The neutral H interstitial in TiPtCuAl (F-43m) (supercell of 32 atoms) was studied in r²SCAN, where its maximum atomic displacement in the host lattice equals 0.252 angstrom. Within HISS, the (001) Sr2SiO4 surface (Fddd) (d_slab = 9.7 Å) is found to have an ionization potential (IP) of 7.41 eV. MgAgCl3 (R-3) was studied in r²SCAN-L (remark: doubtful), where its orientationally averaged effective hole mass (harmonic average) equals 2.501 m_e. Within rev-vdW-DF2, the (11-20) ordered InTe0.4Se0.2S0.4 surface (R-3m) (d_slab = 6.2 Å) (remark: doubtful: it includes the strain energy of another functional's geometry) is found to have a γ_surf of 0.39 J/m^2. Within HSE, Hf substituting for Zr (site 1 of 2) in ZrPdAs (P63/mmc) (1 in 16) (remark: doubtful: it includes the strain energy of another functional's geometry) is found to have a substitution energy of 0.50 eV. the (010) Ga2NP surface (Cm) (d_slab = 7.0 Å) was studied in HSE, where its calculated E_gap equals 1.57 eV. ordered CuS0.5Te0.5 (I-42d) was studied in PET-OMAD-S (machine-learned potential), where its min. optical phonon freq. at Γ (imag. as negative) equals 56.38 cm^-1. Within GGA-PBEsol, Co5GaC2 (Immm) (remark: not the ground state) is found to have a D_calc of 8.638 g/cm^3, an average distance from each atom to its closest neighbor of 2.007 angstrom, an a of 2.833 angstrom, a lattice constant b of 4.951 angstrom, a cell length c of 10.65 angstrom and an average distance between C and its 7 nearest neighbours of 1.961 angstrom. Within r²SCAN, Zn at the vanadium position (12-fold site) in V3B2 (P4/mbm) (1-in-18 replacement) is found to have a near-Fermi-level density of states (DOS, window half-width ≈ 0.4 eV) of 0.389 states/eV per atom. Within r²SCAN, the (100) Sr4Sb2N surface (I4/mmm) (d_slab = 5.0 Å) is found to have an electron work function of 3.47 eV. Within GGA-PBEsol, the (100) BaAuGe2 surface (Cmcm) (d_slab = 11.8 Å) is found to have a γ_surf of 0.82 J/m^2. CoPd3Ni3 (Imm2) was studied in GGA-PBEsol, where its volume per atom equals 12.4 Å³/atom.